Relaxed structures from a DFT study of the aqueous cleavage of the Ge-O bond of Ge(OH)-OGeOH (a cluster model of GeO) by HCl; 3 further explicit waters, its parts already together

They can include metastable forms and fragments. Learned potentials proposed many of the starting structures.

The reactants' complex (1 Cl, 2 Ge, 9 H and 6 O atoms, singlet), relaxed in B3LYP-D4 in a continuum of water:
18
pbc="F F F"
O -1.891 -1.101 -1.091
Ge -2.307 0.653 -1.407
O -2.071 1.284 0.294
Ge -1.146 2.584 1.119
O 0.211 2.63 -0.18
Cl -1.443 -2.253 1.761
O 0.675 -1.284 -2.02
O 1 -0.436 2.007
O 1.553 0.424 -0.32
H 1.075 -2.156 -1.877
H 0.859 3.335 -0.008
H -0.274 -1.371 -1.748
H -1.752 -1.379 -0.146
H 1.209 -0.249 -1.018
H 1.71 -0.952 2.42
H 0.216 -1.05 1.96
H 1.014 1.289 -0.367
H 1.361 0.033 0.619

The products' complex (1 Cl, 2 Ge, 9 H and 6 O atoms, singlet), relaxed in B3LYP-D4 in a continuum of water:
18
pbc="F F F"
O -1.342 1.144 3.063
Ge -2.268 2.061 1.828
O -2.209 0.759 0.496
Ge 1.118 -1.291 1.024
O -0.024 -1.145 2.502
Cl 1.635 1.074 0.869
O -0.524 -1.116 -0.115
O 2.059 0.973 -2.322
O 0.035 -0.825 -2.654
H -0.895 0.291 2.802
H 0.444 -1.388 3.318
H 2.031 1.049 -1.346
H -0.327 -1.026 -1.105
H -1.179 -0.383 0.14
H 2.949 0.642 -2.519
H -2.682 1.038 -0.307
H 0.365 -1.647 -3.048
H 0.814 -0.212 -2.627

An intermediate (1 Cl, 2 Ge, 9 H and 6 O atoms, singlet), relaxed in B3LYP-D4 in a continuum of water:
18
pbc="F F F"
O 1.771 -1.836 0.664
Ge 1.922 -2.779 -0.952
O 1.335 -1.425 -1.972
Ge 0.867 0.35 -2.028
O -1.001 -0.05 -1.304
Cl -0.326 2.022 1.913
O 1.593 0.693 -0.086
O -0.894 -1.05 1.128
O -2.15 2.226 -0.621
H 2.175 -2.287 1.425
H -0.996 -0.524 -0.408
H -3.087 2.159 -0.38
H 0.982 1.201 0.521
H 1.749 -0.189 0.358
H 0.016 -1.421 1.091
H -0.778 -0.169 1.547
H -1.514 0.802 -1.137
H -1.665 2.276 0.239

An intermediate (1 Cl, 2 Ge, 9 H and 6 O atoms, singlet), relaxed in B3LYP-D4 in a continuum of water:
18
pbc="F F F"
O -2.631 -1.275 0.121
Ge -1.652 -1.492 -1.447
O -0.778 0.082 -1.35
Ge -1.077 1.655 -0.357
O 0.207 1.063 1.167
Cl 0.656 2.874 -1.384
O -1.246 -0.755 2.412
O 1.766 -0.336 -2.244
O 2.446 -0.094 0.384
H -3.248 -2.014 0.258
H -0.281 0.384 1.726
H 0.824 -0.133 -2.012
H -1.847 -0.374 3.07
H -1.813 -0.966 1.627
H 2.071 0.44 -2.739
H 2.321 -0.185 -0.597
H 1.072 0.632 0.872
H 3.21 0.493 0.492

An intermediate (1 Cl, 2 Ge, 9 H and 6 O atoms, singlet), relaxed in B3LYP-D4 in a continuum of water:
18
pbc="F F F"
O -0.233 -0.019 -2.117
Ge -1.2 1.47 -2.783
O -1.069 2.431 -1.288
Ge -0.18 2.633 0.334
O 1.312 1.245 -0.288
Cl 2.637 -0.328 1.936
O -1.248 1.275 1.185
O 0.447 -2.408 1.344
O -1.275 -0.958 0.102
H -0.044 -0.688 -2.797
H 0.937 0.606 -0.945
H -1.079 1.236 2.141
H 1.737 0.717 0.45
H -1.286 -0.025 0.621
H 1.206 -1.796 1.54
H 0.821 -3.113 0.792
H -0.89 -0.717 -0.799
H -0.593 -1.562 0.572

An intermediate (1 Cl, 2 Ge, 9 H and 6 O atoms, singlet), relaxed in B3LYP-D4 in a continuum of water:
18
pbc="F F F"
O -1.873 1.849 -0.091
Ge -1.523 1.259 1.578
O -1.154 -0.54 1.053
Ge -0.812 -1.567 -0.681
O 0.904 -0.535 -0.928
Cl 0.292 -2.057 3.194
O 0.75 2.088 -1.198
O 2.417 -0.996 1.163
O -1.698 -0.27 -1.695
H -1.912 1.117 -0.77
H 1.536 -0.704 -0.156
H -0.757 -1.066 1.818
H 0.838 0.466 -1.053
H 0.761 2.375 -2.125
H -0.161 2.265 -0.883
H 1.807 -1.377 1.844
H -2.508 -0.634 -2.089
H 3.094 -1.675 1.018

An intermediate (1 Cl, 2 Ge, 9 H and 6 O atoms, singlet), relaxed in B3LYP-D4 in a continuum of water:
18
pbc="F F F"
O -0.599 0.79 2.563
Ge 1.06 1.162 1.792
O 0.313 1.825 0.307
Ge 0.91 2.313 -1.384
O -0.252 0.987 -2.171
Cl 2.955 0.864 -1.342
O -2.247 -0.643 0.98
O 1.672 -1.803 -0.198
O -0.714 -1.163 -1.028
H -0.509 0.413 3.454
H -0.158 0.923 -3.135
H 0.179 -1.462 -0.651
H -2.996 -0.085 0.719
H -1.699 -0.084 1.595
H 2.17 -1.005 -0.485
H 1.772 -1.831 0.767
H -1.333 -0.956 -0.24
H -0.524 -0.245 -1.542

An intermediate (1 Cl, 2 Ge, 9 H and 6 O atoms, singlet), relaxed in B3LYP-D4 in a continuum of water:
18
pbc="F F F"
O 1.746 -1.043 2.11
Ge -0.036 -1.011 2.339
O -0.363 0.484 1.196
Ge 0.703 1.925 0.28
O 2.042 0.603 -0.003
Cl 1.604 2.752 2.312
O 0.88 -1.49 -1.352
O -2.753 0.411 0.169
O -1.688 -0.782 -2.014
H 2.059 -0.447 1.381
H 2.855 0.971 -0.384
H -3.114 1.281 -0.061
H 1.341 -0.75 -0.885
H -1.328 0.52 0.879
H 0.861 -2.214 -0.708
H -2.441 0.016 -0.689
H -0.755 -1.018 -1.777
H -1.613 -0.211 -2.794

A reactant or product on its own (1 Cl, 1 Ge, 1 H and 1 O atoms, singlet), relaxed in B3LYP-D4 in a continuum of water:
4
pbc="F F F"
O 0.243 1.143 -0.107
Ge 0.761 -0.423 -0.853
Cl -0.577 -1.826 0.363
H -0.428 1.106 0.597
